r2SCAN+rVV10 run on Cl-terminated Ge(111) with one Cl per top-layer Ge atom, etch step (*Ge)2GeCl2 → the surface without it + GeCl2(g) (GeCl2 leaving; once the site has reacted with 1 HCl), 1.25 nm² slab cell (remark: includes the strain of a crowded layer) finished: Ge-Ge distance at the transition state (a bond that the reaction breaks, shorter of two) = 3.19 Å, Ge-Ge distance at the transition state (a bond that the reaction breaks, longer of two) = 3.20 Å, lower bound on the imaginary frequency of the transition state = 64 cm⁻¹